Calculated properties

Substitutional platinum on the zirconium site in ZrHfO4 (P-1) (atomically ordered alloy, each species in equilibrium with its pure elemental phase) was studied in rev-vdW-DF2 with HSE06 band edges (remark: not checked against measurements), where its defect formation energy at mid-gap equals 10.13 eV and its equilibrium charge state for a mid-gap Fermi level equals 0.00 e.
An O atom (neighbours Ga at 1.94 Å (which has 4 O), Zn at 2.00 Å (4 O), Zn at 2.02 Å (3 O), Zn at 2.04 Å (4 O); 2.5 Å from the defect) at an O vacancy (charge 0; the missing O was bonded to 2 In and 2 Zn; nearest metals Zn at 1.6 Å, In at 1.9 Å, In at 2.4 Å, Zn at 2.6 Å and Ga at 3.3 Å) in amorphous indium gallium zinc oxide with an atomic ratio of In:Ga:Zn = 1:1:2 was studied in r²SCAN ΔSCF (remark: not checked against measurements; a learned potential made the glass), where its O 1s BE shift vs. mean O BE of the defect-free film equals 0.74 eV.
Within LAK ΔSCF on r²SCAN geometries, a metal with a share of the trapped electrons at interstitial H (charge -1; with two electrons trapped on metals) in amorphous indium-zinc oxide (1:5 In:Zn) (remark: not checked against measurements; a learned potential made the glass; most sites may ionize in a larger cell; most sites include a lasting rearrangement of the glass; most sites are probably less stable than at charge +1) is found to have a 1σ spread of the In 3d core-level binding-energy shift over 14 sites where that atom is In of 0.28 eV.
Within r2SCAN meta-GGA, an In atom (bonded to 5 O; 3.77 Å from the defect) (the higher in shift of 2 such) at interstitial H (charge -1; as H on metal; nearest metals Ga at 1.6 Å, In at 2.0 Å, Zn at 3.0 Å, Ga at 3.1 Å and In at 3.5 Å) in amorphous indium gallium zinc oxide with an atomic ratio of In:Ga:Zn = 2:3:1 (remark: not checked against measurements; a learned potential made the glass; usually not the lowest form at this charge; includes a lasting rearrangement of the glass; without the cell's charged background, about 0.2 eV higher per unit of positive charge; with the core hole its sign may differ) is found to have an initial-state contribution to the In 1s binding energy shift from the average over In atoms in the defect-free film of 0.04 eV and an initial-state contribution to the In 1s binding energy shift, referenced to the same atom with no defect present of -0.20 eV.
Within ωB97M-V/C-PCM//B3LYP-D4, the aqueous cleavage of the B-O bond of BF2-OSi(OH)3 (a cluster model of borosilicate glass) by HF with H3PO4 (3 further explicit waters, etchant at 1 mol/L, its parts already together, associative path) (remark: this method missed its lab check; no saddle was found, so a constrained structure stands in for it) is found to have a ΔG(TS3, B–O cleavage) vs. separated reactants at 25 °C of 48.1 kJ mol⁻¹.
Within r2SCAN meta-GGA, an O atom (bonded to 3 In; 3.22 Å from the defect) at interstitial H (charge -1; as a hydroxyl; nearest metals In at 2.4 Å, Zn at 2.4 Å, In at 2.5 Å, Ga at 2.6 Å and In at 3.1 Å) in amorphous In-Ga-Zn oxide (In:Ga:Zn = 3:2:1) (remark: such values missed their lab check; a learned potential made the glass; metals trap two of the electrons, and in HSE06 such forms are almost never as stable as charge +1) is found to have a ¹⁷O NMR quadrupolar coupling parameter C_Q of 5.58 MHz and a quadrupolar asymmetry parameter η_Q of 0.56.
Within r2SCAN meta-GGA, CdTe (F-43m) (under equibiaxial tensile strain in the (111) plane, relaxed along the normal) is found to have an elastic strain energy per atom under a biaxial strain of 0.8% of 1.0 meV/atom, an elastic strain energy per atom under a biaxial strain of 2% of 6.2 meV/atom, an elastic strain energy per atom under a biaxial strain of 4% of 23.9 meV/atom, an elastic strain energy per atom under a biaxial strain of 6% of 52.0 meV/atom, an elastic strain energy per atom under a biaxial strain of 8% of 89.1 meV/atom and an elastic strain energy per atom under a biaxial strain of 10% of 133.5 meV/atom.
the silicon nitride wet-etch step in which H2O cleaves the Si-N bond of the model cluster SiF3-NHSiH3 in aqueous solution (associative pathway in pure water, 4 extra explicit H2O) was studied in PBE0-D3(BJ)/SMD//B3LYP-D4 (remark: this method missed its lab check), where its relative Gibbs energy of the pre-reactive complex (25 °C, separated reactants as zero) equals 25.2 kJ mol⁻¹, its Gibbs free energy of the first intermediate (adduct) relative to the separated reactants at 25 °C equals 9.3 kJ mol⁻¹, its ΔG(separated reactants → adduct Int2) at 25 °C equals 5.9 kJ mol⁻¹, its Gibbs free energy change at 25 °C from the isolated reactants to the third transition state (transfer of hydrogen) equals 5.6 kJ mol⁻¹, its free energy of adduct intermediate IM3 with respect to the isolated reactants at 25 °C equals -8.5 kJ mol⁻¹ and its ΔG_PC relative to isolated reactants (T = 25 °C) equals -39.9 kJ mol⁻¹.